First-principles data

K₂HfPoO₆ [Fm3̄m, cubic] / DFT-PBEsol (remark: doubtful) / total (electronic + ionic) dielectric constant: 21
ordered CdSe₀.₅Te₀.₅ [P4̄m2, tetragonal], +3% [100] uniaxial strain, lateral dimensions fixed / DFT-r2SCAN / mean nearest-neighbour distance: 2.743 angstrom / minimum first-shell coordination distance d_min of Te: 2.836 angstrom / longest Te bond length in the first coordination shell: 2.847 angstrom